Computed values

Within r2SCAN, Y4InSe3 [I4/mmm] is found to have a lattice constant a of 5.892 Å and a lattice constant c of 11.79 Å.
RuSeTe [P213] was studied in r2SCAN, where its volume equals 20.0 Å³/atom.
LiAg2ScBi2 [C2/m] was studied in LDA (remark: doubtful: it includes the strain energy of another functional's geometry), where its energy of mixing from Li3ScBi2 and Ag3ScBi2 in the P-3m1 structure equals -17.95 meV/atom.
Within LDA, a neutral selenium-on-sulfur antisite (site 2 of 5) in a sheet of Hf2SnS5Se (27-atom supercell) is found to have an ionization potential of 6.46 eV.
MgCd3Hg4Te8 [Pmm2] was studied in mBEEF, where its computed gap between filled and empty levels equals 0.145 eV.
Mg3AuZn8 [R3m] was studied in PET-OMAD-S (machine-learned potential), where its elastic constant C44 equals 35.64 GPa and its Poisson's ratio (Hill average) equals 0.293.
Within PBEsol, Mg7Sn [I4/mmm] is found to have a formation energy of -0.07 eV/atom.
Within HSE06, the (100) surface of MgPtIn [I4mm] (slab thickness = 12.1 Å) (remark: doubtful: it includes the strain energy of another functional's geometry) is found to have a surface energy of 1.22 J/m2.
Sr2NbO4 [I4/mmm] was studied in PBEsol, where its density of states within about 0.4 eV of the Fermi level equals 0.354 states/eV per atom.
Within vdW-DF2, a neutral palladium-on-magnesium antisite in MgPd4Zn3 [P4/mmm] (32 atoms per supercell, pure elements as reference) (remark: doubtful: it includes the strain energy of another functional's geometry) is found to have a formation energy of 1.27 eV.
Within HSE06, NbAlCo2 [I-4m2] is found to have a density of states within about 0.4 eV of the Fermi level of 0.505 states/eV per atom.
CrMnO4 [Cmcm] was studied in TM (remark: not the ground state), where its largest spin moment on one atom equals 4.095 μB.
Lead on the silver site (site 1 of 2) in Ag2CuAsS4 [I-4] (1/8 substitution) was studied in PBEsol, where its substitution energy equals 0.45 eV.
Neutral interstitial cadmium in Mg2Cd2Se3Te [Cm] (32-atom supercell) was studied in HSE06, where its largest shift of a host atom equals 0.336 Å.
Within PBEsol, a neutral vanadium-on-tantalum antisite (site 1 of 2) in Ta2NbV2N5 [P3m1] (40-atom supercell) is found to have a density of states within about 0.4 eV of the Fermi level of 0.178 states/eV per atom.
Within r2SCAN+rVV10, Zn substituting for Cu in TiCuAl [I4mm] (1 in 9) is found to have a density of states within about 0.4 eV of the Fermi level of 0.622 states/eV per atom.
A neutral Al interstitial in Sc2CoAl8 [P4/mmm] (33-atom cell) was studied in r2SCAN, where its density of states within about 0.4 eV of the Fermi level equals 0.345 states/eV per atom.
In the lab, undoped Ca2SnS4 (orthorhombic) shows a band gap of 2.32 eV. Within PBEsol, a neutral sulfur-on-tin antisite in Ca2SnS4 [Pbam] (28-atom supercell) is found to have a computed widest gap near the Fermi level of 1.086 eV and a computed gap between filled and empty levels of 1.086 eV.
Iodine on the tellurium site (site 1 of 3) in TiSn3S4Te4 [Cm] (1/8 substitution) was studied in vdW-DF3-opt1, where its computed gap between filled and empty levels equals 0.000 eV.
Within MS1, indium on the cadmium site (site 1 of 3) in Cd3Hg5Se8 [Pm] (1/6 substitution) (remark: doubtful: it includes the strain energy of another functional's geometry) is found to have a substitution energy of 0.38 eV.
Within PBEsol, the (100) surface of LaAu2ZnAl [I-4m2] (slab thickness = 8.4 Å) is found to have a surface energy of 1.23 J/m2.
The (001) surface of MoSn2O6 [P42/mnm] (slab thickness = 14.6 Å) was studied in HISS, where its largest spin moment on one atom equals 1.299 μB.
Within r2SCAN, Zr4Ta2Si3C2 [C2] is found to have a mean distance from C to its 6 nearest neighbours of 2.389 Å and a mean distance from Si to its 6 nearest neighbours of 2.570 Å.
Li2UBr6 [C2/m] was studied in HSE06, where its largest spin moment on one atom equals 1.920 μB.